[the Boltzmann equation for a metal (r2SCAN, scaled by Ziman's formula, with PBEsol's spin-orbit correction)] Y2InSn3 (Cmmm, no. 65): phonon contribution to the resistivity at 77 K from Ziman's formula with the r2SCAN functional and any spin-orbit coupling (SOC) correction = 5.13 μΩ cm
[the Boltzmann equation for a metal (r2SCAN, scaled by Ziman's formula, with PBEsol's spin-orbit correction)] Ta5SeS (I4mm, no. 107), spin-orbit: if heavy: phonon contribution to the resistivity at 77 K from Ziman's formula with the r2SCAN functional and any spin-orbit coupling (SOC) correction = 10.02 μΩ cm
[the Boltzmann equation for a metal (r2SCAN, scaled by Ziman's formula, with PBEsol's spin-orbit correction)] NiAs-type scandium monotelluride: phonon contribution to the resistivity at 77 K from Ziman's formula with the r2SCAN functional and any spin-orbit coupling (SOC) correction = 7.19 μΩ cm